First-principles data

Formula & Space group & Case & Theory & Result \\
\hline
CaF2-type PtGa2 & - & (111) slab & r2SCAN & surface energy 0.96 J/m² \\
ScMg9N2 (scandium magnesium nitride) & #160 & - & r2SCAN & calculated band gap 0.00 eV \\